First-principles data

freestanding (001)-oriented tetragonal Hf0.5Zr0.5O2 (P42/nmc) thin film with a thickness of 4 cation layers, indexed on a 3.6 × 3.6 × 5.2 Å cell, Hf and Zr in alternate planes, with 2 × (O replaced by 2 F) on each face per 26 Å² cell by r2SCAN+rVV10 (remark: not checked against measurements; the film left that phase as it relaxed, and what it became depends on the search) -> surface relaxation of the metal-layer spacing d_1,2 compared with the bulk crystal (first layer outermost, mean of both surfaces) -1.1 %, surface relaxation of the metal-layer spacing d_2,3 compared with the bulk crystal (first layer outermost, mean of both surfaces) -2.2 %
polar o-phase (Pca21) ZrO2 (110) film with 8 layers of metal ions and vacuum on both sides, polar axis c, at -3% biaxial strain, bare by r2SCAN+rVV10 (remark: this method missed its lab check; it may have no barrier to the lower form; only metastable) -> cation interlayer relaxation Δd_1,2 vs. bulk (counted from the higher-E_vac surface) -3.1 %, cation interlayer relaxation Δd_2,3 vs. bulk (counted from the higher-E_vac surface) -1.8 %, cation interlayer relaxation Δd_3,4 vs. bulk (counted from the higher-E_vac surface) 6.8 %, cation interlayer relaxation Δd_4,5 vs. bulk (counted from the higher-E_vac surface) -0.9 %, cation interlayer relaxation Δd_5,6 vs. bulk (counted from the higher-E_vac surface) -1.0 %, cation interlayer relaxation Δd_6,7 vs. bulk (counted from the higher-E_vac surface) 6.0 %
a free-standing (001) film of 6 cation layers cut from tetragonal (P42/nmc) HfO2, indexed on a 3.6 × 3.6 × 5.2 Å cell, with 1 HCl taken up on each face per 25 Å² cell by r2SCAN+rVV10 (remark: not checked against measurements; the film left that phase as it relaxed, and what it became depends on the search; sensitive to the arrangement of H) -> cation interlayer relaxation Δd_1,2 vs. bulk (counted from the higher-E_vac surface) 2.9 %, cation interlayer relaxation Δd_2,3 vs. bulk (counted from the higher-E_vac surface) 2.7 %, cation interlayer relaxation Δd_3,4 vs. bulk (counted from the higher-E_vac surface) 2.6 %, cation interlayer relaxation Δd_4,5 vs. bulk (counted from the higher-E_vac surface) 2.6 %, cation interlayer relaxation Δd_5,6 vs. bulk (counted from the higher-E_vac surface) 1.7 %